{"formula": "KTbCr2O8 (potassium terbium chromium oxide)", "sg": "P212121", "xc": "r²SCAN", "K/μ": 1.69, "longitudinal wave velocity [km/s]": 3.99, "shear sound velocity [km/s]": 2.30, "average sound velocity [km/s]": 2.55, "Debye temperature [K]": 310, "theoretical minimum κL [W m-1 K-1]": 0.80}